Calculations on Pb4SSe2Te (P2/m) (at 1.5 GPa) with PET-OMAD-S (machine-learned potential) yield a cell volume per atom of 28.2 A^3/atom.

With PBEsol, we obtain for Co3AgCu2Au2 (R3m) a net magnetic moment μ of 0.65 μB/atom.

With LDA, we obtain for tetragonal In₂Al₂NAs₃ (P4̄m2) a formation energy per atom of -0.29 eV per atom.

Calculations on TaNb2Cr2N5 (Imm2) with r2SCAN+rVV10 yield a net magnetic moment μ of 0.52 μB/atom.